DFT results

We ran DD-r2SCAN on S(O) in baddeleyite-type HfO2 (3-coordinate O site, mean O–Hf bond length 2.08 Å, spin-only moments 1 μB (charge +5) and 0 μB (charge +4)) (remark: it has rearranged away from the named sites; one charge is never the lowest (negative U); the same atoms are lower as another defect; an unsure charge correction; such values missed their lab check) and found that its relaxation energy (charge +5, from the geometry of charge +4) is 1.23 eV, its Huang Rhys factor (charge +5, from the geometry of charge +4) is 30, its effective phonon energy (charge +5, along the +5/+4 configuration coordinate) is 35 meV, its relaxation energy (charge +4, from the geometry of charge +5) is 1.45 eV, its Huang Rhys factor (charge +4, from the geometry of charge +5) is 52 and its effective phonon energy (charge +4, along the +5/+4 configuration coordinate) is 24 meV.
We ran HSE06 on O(i) in wurtzite GaN (total magnetization (μB): 1 for q = +1, 0 for q = 0) (remark: the same atoms are lower as another defect; such values missed their lab check) and found that its relaxation energy (charge +1, from the geometry of charge 0) is 1.27 eV, its Huang Rhys factor (charge +1, from the geometry of charge 0) is 41, its effective phonon energy (charge +1, along the +1/0 configuration coordinate) is 29 meV, its relaxation energy (charge 0, from the geometry of charge +1) is 0.95 eV, its Huang Rhys factor (charge 0, from the geometry of charge +1) is 25 and its effective phonon energy (charge 0, along the +1/0 configuration coordinate) is 35 meV.
We ran DD-r2SCAN on W(Si) in diamond cubic Si (total magnetization (μB): 2 for q = 0, 1 for q = -1) (remark: such values missed their lab check) and found that its relaxation energy (charge 0, from the geometry of charge -1) is 0.05 eV, its Huang Rhys factor (charge 0, from the geometry of charge -1) is 1.5, its effective phonon energy (charge 0, along the 0/-1 configuration coordinate) is 35 meV, its relaxation energy (charge -1, from the geometry of charge 0) is 0.05 eV, its Huang Rhys factor (charge -1, from the geometry of charge 0) is 1.4 and its effective phonon energy (charge -1, along the 0/-1 configuration coordinate) is 35 meV.
We ran HISS on Ag(i) in quartz (SiO2) (P3_221, #154) (total magnetization (μB): 1 for q = +2, 0 for q = +1) (remark: such values missed their lab check) and found that its relaxation energy (charge +2, from the geometry of charge +1) is 1.25 eV, its Huang Rhys factor (charge +2, from the geometry of charge +1) is 28, its effective phonon energy (charge +2, along the +2/+1 configuration coordinate) is 36 meV, its relaxation energy (charge +1, from the geometry of charge +2) is 1.29 eV, its Huang Rhys factor (charge +1, from the geometry of charge +2) is 33 and its effective phonon energy (charge +1, along the +2/+1 configuration coordinate) is 32 meV.
We ran HISS on a vacancy of N next to a vacancy of Si in β-Si3N4 (P63/m) (on the N site with 3 Si neighbours at a mean 1.73 Å, net spin 1 μB at charge 0 and 0 μB at charge -1, in a metastable form at charge -1) (remark: such values missed their lab check) and found that its relaxation energy (charge 0, from the geometry of charge -1) is 0.97 eV, its Huang Rhys factor (charge 0, from the geometry of charge -1) is 14, its effective phonon energy (charge 0, along the 0/-1 configuration coordinate) is 61 meV, its relaxation energy (charge -1, from the geometry of charge 0) is 1.04 eV, its Huang Rhys factor (charge -1, from the geometry of charge 0) is 15 and its effective phonon energy (charge -1, along the 0/-1 configuration coordinate) is 64 meV.
We ran HSE06 on Rh(Si) in 4H-SiC (P6_3mc, #186) (Si(h) site, total magnetization 0 μ_B (q = +1) and 1 μ_B (q = 0)) (remark: such values missed their lab check) and found that its relaxation energy (charge +1, from the geometry of charge 0) is 0.32 eV, its Huang Rhys factor (charge +1, from the geometry of charge 0) is 4.6, its effective phonon energy (charge +1, along the +1/0 configuration coordinate) is 59 meV, its relaxation energy (charge 0, from the geometry of charge +1) is 0.33 eV, its Huang Rhys factor (charge 0, from the geometry of charge +1) is 4.7 and its effective phonon energy (charge 0, along the +1/0 configuration coordinate) is 60 meV.
We ran DD-r2SCAN on the (V(Ge) + F(i)) complex in Ge-I (total magnetization (μB): 2 for q = -1, 1 for q = -2) (remark: the spin is unsure; such values missed their lab check) and found that its relaxation energy (charge -1, from the geometry of charge -2) is 0.12 eV and its relaxation energy (charge -2, from the geometry of charge -1) is 0.14 eV.
We ran HISS on interstitial Rh in α-Al2O3 (R-3c) (net spin 1 μB at charge 0 and 0 μB at charge -1) (remark: such values missed their lab check) and found that its relaxation energy (charge 0, from the geometry of charge -1) is 2.18 eV and its relaxation energy (charge -1, from the geometry of charge 0) is 1.94 eV.
We ran DD-r2SCAN on the (V(Ga) + H(i)) complex in monoclinic InGaZnO4 (P2/m, #10) (ordered-cation model, N↑ − N↓ equivalent to 1 μB at q = -1 and 0 μB at q = -2) (remark: one charge is never the lowest (negative U); such values missed their lab check) and found that its relaxation energy (charge -1, from the geometry of charge -2) is 1.01 eV, its Huang Rhys factor (charge -1, from the geometry of charge -2) is 38, its effective phonon energy (charge -1, along the -1/-2 configuration coordinate) is 22 meV, its relaxation energy (charge -2, from the geometry of charge -1) is 1.34 eV, its Huang Rhys factor (charge -2, from the geometry of charge -1) is 43 and its effective phonon energy (charge -2, along the -1/-2 configuration coordinate) is 28 meV.
When Se(Si) in zinc-blende SiGe (chemically ordered alloy, total spin moment of 0 μ_B in the +2 charge state and 1 μ_B in the +1 charge state) is calculated with DD-r2SCAN (remark: such values missed their lab check), the relaxation energy (charge +2, from the geometry of charge +1) is 0.03 eV, the Huang Rhys factor (charge +2, from the geometry of charge +1) is 1.2, the effective phonon energy (charge +2, along the +2/+1 configuration coordinate) is 27 meV, the relaxation energy (charge +1, from the geometry of charge +2) is 0.03 eV, the Huang Rhys factor (charge +1, from the geometry of charge +2) is 1.2 and the effective phonon energy (charge +1, along the +2/+1 configuration coordinate) is 27 meV.
We ran HISS on Te(O) in monoclinic ZrO2 (4-fold Zr-coordinated O site, mean distance 2.21 Å, total magnetic moment 1 μB for q = +3 and 0 μB for q = +2, metastable configuration for q = +2) (remark: it has rearranged away from the named sites; one charge is never the lowest (negative U); such values missed their lab check) and found that its relaxation energy (charge +3, from the geometry of charge +2) is 1.24 eV, its Huang Rhys factor (charge +3, from the geometry of charge +2) is 37, its effective phonon energy (charge +3, along the +3/+2 configuration coordinate) is 29 meV, its relaxation energy (charge +2, from the geometry of charge +3) is 1.43 eV, its Huang Rhys factor (charge +2, from the geometry of charge +3) is 44 and its effective phonon energy (charge +2, along the +3/+2 configuration coordinate) is 29 meV.
We ran HISS on V(O) in tetragonal HfSiO4 (I4_1/amd, #141) (total magnetization (μB): 1 for q = -1, 0 for q = -2) (remark: one charge is never the lowest (negative U); the spin is unsure; a lower electronic state was found; such values missed their lab check) and found that its relaxation energy (charge -1, from the geometry of charge -2) is 1.09 eV, its Huang Rhys factor (charge -1, from the geometry of charge -2) is 37, its effective phonon energy (charge -1, along the -1/-2 configuration coordinate) is 23 meV, its relaxation energy (charge -2, from the geometry of charge -1) is 1.11 eV, its Huang Rhys factor (charge -2, from the geometry of charge -1) is 34 and its effective phonon energy (charge -2, along the -1/-2 configuration coordinate) is 26 meV.
We ran r2SCAN on Mg(Ga) in beta-Ga2O3 (C2/m, #12) (6-coordinate Ga site, mean Ga–O bond length 2.00 Å, spin-only moments 1 μB (charge 0) and 0 μB (charge -1)) (remark: this level is far from its measurements; from an extrapolated curve; such values missed their lab check) and found that its relaxation energy (charge 0, from the geometry of charge -1) is 0.39 eV and its Huang Rhys factor (charge 0, from the geometry of charge -1) is 6.9.